ZnGa₅O₈ (F-43m, #216) by DFT-r2SCAN => enthalpy of formation -1.90 eV atom⁻¹
AgAuZn₅ (P4/mmm, #123) by DFT-r2SCAN => enthalpy of formation -0.06 eV atom⁻¹
Tl₄OBr₂ (P2₁/m, #11) by r2SCAN+rVV10 => enthalpy of formation -0.82 eV atom⁻¹
TaV₄Sb₄ (I4/m, #87) by DFT-r2SCAN => enthalpy of formation -0.23 eV atom⁻¹
Ga₅Al₆ (C2/m, #12) by DFT-r2SCAN => enthalpy of formation 0.14 eV atom⁻¹
Na3Pu3SbSe8 (R-3m) by r2SCAN+rVV10 => enthalpy of formation -1.45 eV atom⁻¹
Cs₂RbNiCl₆ (Fm-3m, #225) by r2SCAN+U+rVV10 => enthalpy of formation -1.63 eV atom⁻¹
MnSiF6 (P21/c) by r2SCAN+U => enthalpy of formation -3.28 eV atom⁻¹
La₃AuSnS₇ (P6₃, #173) by DFT-r2SCAN => enthalpy of formation -1.75 eV atom⁻¹
Th5Os2Au2 (Cmce) by DFT-r2SCAN => enthalpy of formation -0.52 eV atom⁻¹
C₆H₄O₂NBr (P-1, #2) by r2SCAN+rVV10 => enthalpy of formation -0.05 eV atom⁻¹
Mg₂SnN (R-3m, #166) by DFT-r2SCAN => enthalpy of formation -0.57 eV atom⁻¹
K2As (R-3m) by r2SCAN+rVV10 => enthalpy of formation -0.50 eV atom⁻¹
La₆GeP₂Te₃ (C2/m, #12) by r2SCAN+rVV10 => enthalpy of formation -1.78 eV atom⁻¹
NiSiP2 (P-4m2) by DFT-r2SCAN => enthalpy of formation -0.32 eV atom⁻¹
YRh₃Sn₂ (P6/mmm, #191) by DFT-r2SCAN => enthalpy of formation -0.64 eV atom⁻¹
LiErSeS (R3m, #160) by DFT-r2SCAN => enthalpy of formation -2.04 eV atom⁻¹
EuCl₂F (C2/c, #15) by DFT-r2SCAN => enthalpy of formation -2.83 eV atom⁻¹
Zr₅Bi (P-62m, #189) by DFT-r2SCAN => enthalpy of formation -0.10 eV atom⁻¹
Tl₂PaSbO₆ (Fm-3m, #225) by DFT-r2SCAN => enthalpy of formation -2.14 eV atom⁻¹
Rb3LaTe2O9 (P63/mmc) by DFT-r2SCAN => enthalpy of formation -1.94 eV atom⁻¹
Nb₄CS₅ (C2/m, #12) by DFT-r2SCAN => enthalpy of formation -1.15 eV atom⁻¹
Ca₂Mg₂CuP₃ (P6₃/mmc, #194) by DFT-r2SCAN => enthalpy of formation -1.07 eV atom⁻¹
C₈H₁₉ClGaN (P-1, #2) by r2SCAN+rVV10 => enthalpy of formation -0.24 eV atom⁻¹
Sr₂Ca₈Mg (C2/m, #12) by DFT-r2SCAN => enthalpy of formation 0.03 eV atom⁻¹
Ti₅Sb₃S (P6₃/mcm, #193) by DFT-r2SCAN => enthalpy of formation -0.79 eV atom⁻¹
KCu₂TaS₄ (Ama2, #40) by DFT-r2SCAN => enthalpy of formation -1.01 eV atom⁻¹
RbTl₂RhBr₆ (P2₁/c, #14) by r2SCAN+rVV10 => enthalpy of formation -0.97 eV atom⁻¹
NaLiNpBr6 (P-31c) by r2SCAN+U => enthalpy of formation -1.70 eV atom⁻¹
Ti₂Rh₂SbAs (Pm, #6) by DFT-r2SCAN => enthalpy of formation -0.96 eV atom⁻¹
CrIrP (Pnma, #62) by DFT-r2SCAN => enthalpy of formation -0.58 eV atom⁻¹
C8H26O4Pt2 (P-1) by r2SCAN+rVV10 => enthalpy of formation -0.28 eV atom⁻¹